DFT (r2SCAN) gives Si on Hf's site next to Sr on Hf's site in monoclinic HfO2 (space group P21/c) (charge -2, C1 symmetry, local vibrational mode: the 2nd highest of 3) (remark: its lab check passed, but had no case like this) a ²⁸Si→³⁰Si isotope shift of the harmonic frequency for the defect's Si atom of -6.7 1/cm.

DFT (r2SCAN) predicts that the complex formed by a Si monovacancy and C on the Si site in beta-Si3N4 (space group P6_3/m) (charge -4, C1 symmetry, local vibrational mode: the highest of 2 found about its light atoms, mainly a stretch of N-C) (remark: the structure may be metastable in r2SCAN; further local modes may be missing) has a harmonic isotope shift ν(¹³C) − ν(¹²C) for substitution of the defect C atom of -30.4 1/cm and a ν_harm(¹⁵N) − ν_harm(¹⁴N) for substitution of one N at a distance of 1.25 Å from the defect C of -28.6 1/cm.

DFT (r2SCAN) gives B on Si's site next to Te on Si's site in diamond cubic Si (space group Fd-3m) (charge 0, Cs but nearly C3v symmetry, local vibrational mode: the highest of 2) (remark: a nearby empty level may soften the modes too much) a Δω_harm (¹¹B→¹⁰B at defect B) of 25.3 1/cm.

DFT (r2SCAN) predicts that the complex formed by Si on the Hf site and C on the O site in ordered Hf0.5Zr0.5O2 (space group Pc) (polar orthorhombic phase, Hf and Zr in alternate (001) planes, charge +4, at a 4-fold site of O, C1 symmetry, local vibrational mode: the highest of 5, an asymmetric O-C-Si stretch) (remark: its lab check passed, but had no case like this) has a harmonic isotope shift ν(¹³C) − ν(¹²C) for substitution of the defect C atom of -34.9 1/cm, a ²⁸Si→³⁰Si isotope shift of the harmonic frequency for the defect's Si atom of -1.0 1/cm and a ¹⁶O → ¹⁸O isotope shift of the harmonic frequency for an O atom 1.28 Å from the defect C atom of -16.8 1/cm.

DFT (r2SCAN) predicts that the complex formed by Mg on the Zr site and C on the O site in monoclinic ZrO2 (space group P2_1/c) (charge +4, at a 3-fold site of O, C1 symmetry, local vibrational mode: the highest of 3) (remark: its lab check passed, but had no case like this) has a harmonic isotope shift ν(¹³C) − ν(¹²C) for substitution of the defect C atom of -45.3 1/cm.

DFT (r2SCAN) gives interstitial N in bixbyite In2O3 (space group Ia-3) (charge +3, C2 symmetry, local vibrational mode: the 3rd highest of 3) (remark: its lab check passed, but had no case like this) a Δω_harm (¹⁴N → ¹⁵N at the defect N) of -4.2 1/cm.

DFT (r2SCAN) gives the complex formed by interstitial O and a native C interstitial in 4H-SiC (4H polytype, charge +2, Cs symmetry, local vibrational mode: the 3rd highest of 6 found about its light atoms) (remark: further local modes may be missing) a harmonic isotope shift ν(¹³C) − ν(¹²C) for substitution of the defect C atom of -2.4 1/cm and a harmonic ¹⁶O → ¹⁸O isotope shift for the defect O atom of -39.5 1/cm.

DFT (r2SCAN) gives the complex formed by Ca on the Al site and C on the O site in sapphire (Al2O3) (charge +1, C1 symmetry, local vibrational mode: the highest of 2) (remark: its lab check passed, but had no case like this) a harmonic isotope shift ν(¹³C) − ν(¹²C) for substitution of the defect C atom of -24.8 1/cm.

DFT (r2SCAN) gives the complex formed by an O monovacancy and B on the Si site in alpha-quartz SiO2 (charge 0, C1 symmetry, local vibrational mode: the 4th highest of 4, in a phonon gap) (remark: its lab check passed, but had no case like this; may lie within the host's longitudinal optical band) a Δω_harm (¹¹B→¹⁰B at defect B) of 6.7 1/cm.

DFT (r2SCAN) predicts that P on the Ga site in GaN (charge +2, C3v symmetry, local vibrational mode: the 3rd highest of 5, mainly a stretch of N-P) (remark: may lie within the host's longitudinal optical band) has a ν_harm(¹⁵N) − ν_harm(¹⁴N) for substitution of one N at a distance of 1.70 Å from the defect P of -13.9 1/cm.

DFT (r2SCAN) gives Si on the Zn site in ZnO (charge +2, C3v symmetry, local vibrational mode: the 2nd highest of 3, mainly a stretch of O-Si) (remark: its lab check passed, but had no case like this) a ²⁸Si→³⁰Si isotope shift of the harmonic frequency for the defect's Si atom of -12.2 1/cm and a ¹⁶O → ¹⁸O isotope shift of the harmonic frequency for an O atom 1.67 Å from the defect Si atom of -13.7 1/cm.

DFT (r2SCAN) gives O on the Se site in 2H-WSe2 (space group P6_3/mmc) (2H polytype, at the measured lattice, charge 0, C3v symmetry, local vibrational mode: the highest of 3) a harmonic ¹⁶O → ¹⁸O isotope shift for the defect O atom of -28.2 1/cm.

DFT (r2SCAN) gives the complex formed by interstitial O and a substitutional S impurity in Ge (at the measured lattice, charge 0, C1 symmetry, local vibrational mode: the 3rd highest of 4, mainly a stretch of Ge-S) an isotopic shift of the harmonic frequency on replacing the defect's ³²S with ³⁴S of -8.4 1/cm.